DFT results

Br at the O position (Br(O)) in monoclinic WO₃ (space group P2₁/c) (Wyckoff position 4e, coordinated by 2 W at 1.97 Å on average) was studied in HSE06 hybrid DFT (remark: this charge state isn't settled), where its d_min(Br–O), q = +6 equals 1.74 angstrom, its Br off-site displacement, q = +6 equals 2.29 angstrom, its d_min(Br–O), q = +5 equals 1.76 angstrom, its Br off-site displacement, q = +5 equals 1.77 angstrom, its d_min(Br–O), q = +3 equals 2.02 angstrom and its Br off-site displacement, q = +3 equals 1.25 angstrom.
Br on O's site in YAG (Y3Al5O12) (space group Ia-3d) was studied in r2SCAN meta-GGA, where its d_min(Br–O), q = +5 equals 1.77 angstrom, its Br off-site displacement, q = +5 equals 1.07 angstrom, its d_min(Br–O), q = +4 equals 1.80 angstrom, its Br off-site displacement, q = +4 equals 0.88 angstrom, its d_min(Br–Al), q = +2 equals 2.47 angstrom and its Br off-site displacement, q = +2 equals 0.57 angstrom.